Calculated properties

At the DFT-r2SCAN level, titanium molybdenum nitride (Ti3MoN4) in No. 221 shows a strain at the best match to GaN(0001) that keeps its symmetry of 5.8 %, a smallest cell that fits GaN(0001) within 2% of 132 Å², a strain at the best simple match to GaN(0001) that keeps its symmetry of 5.8 % and a strain at the best simple match to GaN(0001) of 5.8 %.
At the DFT-r2SCAN level, DyAlCO in P63mc shows a strain at the best match to GaN(0001) that keeps its symmetry of 6.9 %, a smallest cell that fits GaN(0001) within 2% of 167 Å², a strain at the best simple match to GaN(0001) that keeps its symmetry of 7.43 % and a strain at the best simple match to GaN(0001) of 7.4 %.
According to DFT-r2SCAN, Hf3SiO8 in P-43m has a strain at the best match to GaN(0001) that keeps its symmetry of 9.9 %, a smallest cell that fits GaN(0001) within 2% of 167 Å², a strain at the best simple match to GaN(0001) that keeps its symmetry of 9.9 % and a strain at the best simple match to GaN(0001) of 9.9 %.